Calculated properties

HSE06 predicts that Sc4SbS2 [Cmcm] (-4.5% biaxial strain in the (001) plane) has a calculated electronic band gap of 0.0 eV.

r2SCAN+D3(BJ) predicts that ordered GeS1.5Se0.5 [Pm] has a ⟨d⟩ from the Ge site to its 6 NNs of 2.440 Å.

DD-PBE0 gives CS2 [Pa-3] (at 2 GPa) a calculated lowest direct band-gap energy E_dir of 5.007 eV.

SevenNet-0 (machine-learned potential) predicts that SrIrFe [Imma] (remark: without LO-TO splitting) has a maximum zone-center phonon frequency (no LO-TO splitting) of 163 1/cm.